Computed values

- hexagonal Ba2Cu2PSb (P-6m2, no. 187), Sn dopant on a Sb site (SnSb), 1 out of 4: GGA-PBEsol density of states within about 0.4 eV of the Fermi level 0.273 states/eV per atom
- epsilon-ZrH2, neutral H self-interstitial (H_i), 24-site supercell: r²SCAN density of states within about 0.4 eV of the Fermi level 0.238 states/eV per atom
- tetragonal ordered Hf0.2Zr0.8N (I4/m, no. 87), neutral Zr vacancy (VZr), 30-site supercell: GGA-PBEsol density of states within about 0.4 eV of the Fermi level 0.262 states/eV per atom
- HfTiSi4 (P2/c): GGA-PBEsol density of states within about 0.4 eV of the Fermi level 0.325 states/eV per atom